SiGe in Iba2 by PET-OMAD-S (machine-learned potential) -> energy of mixing from Si and Ge in the Ia-3 structure 15.37 meV/atom
Si7Ge in R3 by Tersoff (force field) -> energy of mixing from Si and Ge in the Ia-3 structure 3.549 meV/atom